formula & space group & case & method & result \\
\hline
YRh$_{4}$NiGa$_{2}$ & P4/mmm & - & PBEsol+DMFT & largest long-lived d-shell local moment in the paramagnetic state 0.643 μB; highest instantaneous on-site magnetic moment of the d electrons 1.191 μB \\
Ru2CoAl2 & I4/mmm & (101) surface, 9.0 Å film & PBEsol+DMFT & largest long-lived d-shell local moment in the paramagnetic state 1.671 μB; highest instantaneous on-site magnetic moment of the d electrons 1.934 μB; quasiparticle mass enhancement factor m*/m$_{b}$ 3.905 \\
Ir$_{2}$RhAl$_{8}$ & - & slab cut parallel to the (001) plane, with a thickness of about 11 Å, orientation given in the ordered crystal's own axes & PBEsol+DMFT & largest long-lived d-shell local moment in the paramagnetic state 0.045 μB; highest instantaneous on-site magnetic moment of the d electrons 1.142 μB; quasiparticle mass enhancement factor m*/m$_{b}$ 1.012 \\
Ti$_{6}$In$_{2}$N(111) & Fm$\bar{3}$m & slab thickness = 4.8 Å & PBEsol+DMFT & largest long-lived d-shell local moment in the paramagnetic state 0.396 μB; highest instantaneous on-site magnetic moment of the d electrons 1.672 μB; quasiparticle mass enhancement factor m*/m$_{b}$ 1.393 \\
FeGa & R$\bar{3}$m & - & PBEsol+DMFT & largest long-lived d-shell local moment in the paramagnetic state 1.638 μB; highest instantaneous on-site magnetic moment of the d electrons 2.239 μB \\
Fe$_{3}$Si & Fm$\bar{3}$m & Mn dopant on a Fe site (next to 4 Fe and 4 Si), 16.7% Mn doping & PBEsol+DMFT & largest long-lived d-shell local moment in the paramagnetic state 2.202 μB; highest instantaneous on-site magnetic moment of the d electrons 2.511 μB \\
tetragonal perovskite SrRuO$_{3}$ & I4/mcm & - & PBEsol+DMFT & largest long-lived d-shell local moment in the paramagnetic state 1.180 μB; highest instantaneous on-site magnetic moment of the d electrons 1.837 μB \\
ZrIrCoZn & F$\bar{4}$3m & - & PBEsol+DMFT & largest long-lived d-shell local moment in the paramagnetic state 0.190 μB; highest instantaneous on-site magnetic moment of the d electrons 1.437 μB; quasiparticle mass enhancement factor m*/m$_{b}$ 1.341 \\